Computed values

Task: estimate the PET-OMat-S (machine-learned potential) result for HfRuCoP2 (space group I-4m2, #119).
Answer: lowest zone-center optical phonon frequency (negative if imaginary) 87.70 cm⁻¹

Q: What does optB88-vdW give for WC-type NbN (strained +1.2% in shear between [11-20] and [0001])?
A: The lowest zone-center optical phonon frequency (negative if imaginary) is 488.9 cm⁻¹.

Task: estimate the r2SCAN result for Cu2ZnSiSe2Te2 (space group Fmm2).
Answer: lowest zone-center optical phonon frequency (negative if imaginary) 57.15 cm⁻¹

Task: estimate the r2SCAN result for Li3AgBr3I (space group Cm, #8).
Answer: lowest zone-center optical phonon frequency (negative if imaginary) 37.94 cm⁻¹, average electronic part of the relative permittivity 3.079 and long-wavelength index of refraction (isotropic average) 1.755